[r2SCAN with a full core hole] amorphous InGaZnO4 of low density (5.53 g/cm³), O atom (neighbours Ga at 1.81 Å (which has 4 O), Zn at 2.11 Å (4 O), In at 2.24 Å (4 O), In at 2.49 Å (5 O); 2.14 Å from the defect) at an O vacancy (charge +2; the missing O was bonded to 2 In and 1 Ga; nearest metals In at 2.2 Å, Ga at 2.3 Å, In at 2.4 Å, In at 3.3 Å and Ga at 3.6 Å), 1 eV broadening, energy scale calibrated to ZnO's measured peak (remark: not checked against measurements; a learned potential made the glass): O K-edge XAS peak cross-section (1st of 5 peaks) = 1.11 Mb, absolute height of the 2nd of 5 peaks in the oxygen K-edge absorption spectrum = 1.06 Mb, σ_peak (O K-edge XAS, peak 3 of 5) = 0.68 Mb, photoabsorption cross-section σ at O K-edge peak 4 of 5 = 0.40 Mb, photoabsorption cross-section σ at O K-edge peak 5 of 5 = 0.43 Mb
[r2SCAN with a full core hole] amorphous oxide of In and Ga in the atomic ratio 1:5, O atom (neighbours Ga at 1.81 Å (which has 4 O), Ga at 1.82 Å (4 O)), quenched sample no. 8, free of defects, convolved with a 1 eV broadening function, energies calibrated on the observed peak of ZnO (remark: not checked against measurements; a learned potential made the glass): O K-edge XAS peak cross-section (1st of 4 peaks) = 1.03 Mb, absolute height of the 2nd of 4 peaks in the oxygen K-edge absorption spectrum = 0.76 Mb, σ_peak (O K-edge XAS, peak 3 of 4) = 0.54 Mb, photoabsorption cross-section σ at O K-edge peak 4 of 4 = 0.51 Mb
[r2SCAN with a full core hole] amorphous mixed oxide of indium, gallium and zinc in the atomic proportions 3:1:1, O atom (neighbours Zn at 1.96 Å (which has 3 O), Ga at 1.97 Å (5 O), In at 2.26 Å (6 O), In at 2.28 Å (5 O)), quenched sample no. 8, free of defects, convolved with a 1 eV broadening function, energies calibrated on the observed peak of ZnO (remark: not checked against measurements; a learned potential made the glass): O K-edge XAS peak cross-section (1st of 2 peaks) = 1.17 Mb, absolute height of the 2nd of 2 peaks in the oxygen K-edge absorption spectrum = 0.75 Mb
[r2SCAN with a full core hole] amorphous oxide of In and Ga in the atomic ratio 3:1, O atom (neighbours Ga at 1.85 Å (which has 4 O), In at 2.14 Å (5 O), In at 2.18 Å (5 O); 2.61 Å from the defect) at an O vacancy (charge 0; the missing O was bonded to 3 In and 1 Ga; nearest metals In at 1.5 Å, In at 2.4 Å, Ga at 2.5 Å, In at 2.6 Å and In at 2.8 Å), spectral broadening 1 eV, measured ZnO peak used as the energy calibration standard (remark: not checked against measurements; a learned potential made the glass; it may ionize in a larger cell; includes a lasting rearrangement of the glass): O K-edge XAS peak cross-section (1st of 3 peaks) = 1.04 Mb, absolute height of the 2nd of 3 peaks in the oxygen K-edge absorption spectrum = 0.81 Mb, σ_peak (O K-edge XAS, peak 3 of 3) = 0.45 Mb